{"formula": "5-layer stack of WSe2 in AbA CaC AcA CaC AcA stacking", "case": "sites lettered from the bottom, anions in capitals", "xc": "rev-vdW-DF2", "remark": "not checked against measurements", "interlayer gap d between layers 1 and 2 from the bottom, measured between facing atomic planes [Å]": 3.187, "interlayer gap d between layers 2 and 3 from the bottom, measured between facing atomic planes [Å]": 3.179, "interlayer gap d between layers 3 and 4 from the bottom, measured between facing atomic planes [Å]": 3.179, "interlayer gap d between layers 4 and 5 from the bottom, measured between facing atomic planes [Å]": 3.178}
{"formula": "5-layer stack of BN in Ab Bc Ab Ba Cb stacking", "case": "sites lettered from the bottom, anions in capitals", "xc": "r2SCAN+rVV10", "interlayer gap d between layers 1 and 2 from the bottom, measured between facing atomic planes [Å]": 3.276, "interlayer gap d between layers 2 and 3 from the bottom, measured between facing atomic planes [Å]": 3.261, "interlayer gap d between layers 3 and 4 from the bottom, measured between facing atomic planes [Å]": 3.273, "interlayer gap d between layers 4 and 5 from the bottom, measured between facing atomic planes [Å]": 3.277}
{"formula": "a 3-layer stack of MoS2 in AbA BaB AbA stacking", "case": "sites lettered from the bottom, anions in capitals", "xc": "rev-vdW-DF2", "remark": "not checked against measurements", "interlayer gap d between layers 1 and 2 from the bottom, measured between facing atomic planes [Å]": 3.045, "interlayer gap d between layers 2 and 3 from the bottom, measured between facing atomic planes [Å]": 3.045}
{"formula": "5-layer stack of WS2 in AbA CaC BcB CbC BaB stacking", "case": "sites lettered from the bottom, anions in capitals", "xc": "DFT-LDA", "remark": "not checked against measurements", "interlayer gap d between layers 1 and 2 from the bottom, measured between facing atomic planes [Å]": 2.938, "interlayer gap d between layers 2 and 3 from the bottom, measured between facing atomic planes [Å]": 2.944, "interlayer gap d between layers 3 and 4 from the bottom, measured between facing atomic planes [Å]": 2.950, "interlayer gap d between layers 4 and 5 from the bottom, measured between facing atomic planes [Å]": 2.939}
{"formula": "7-layer stack of H-MoTe2 in AbA BcB CaC AbA BcB CaC AbA stacking", "case": "sites lettered from the bottom, anions in capitals", "xc": "optB86b-vdW", "remark": "not checked against measurements", "interlayer gap d between layers 1 and 2 from the bottom, measured between facing atomic planes [Å]": 3.446, "interlayer gap d between layers 2 and 3 from the bottom, measured between facing atomic planes [Å]": 3.450, "interlayer gap d between layers 3 and 4 from the bottom, measured between facing atomic planes [Å]": 3.450, "interlayer gap d between layers 4 and 5 from the bottom, measured between facing atomic planes [Å]": 3.450, "interlayer gap d between layers 5 and 6 from the bottom, measured between facing atomic planes [Å]": 3.450, "interlayer gap d between layers 6 and 7 from the bottom, measured between facing atomic planes [Å]": 3.447}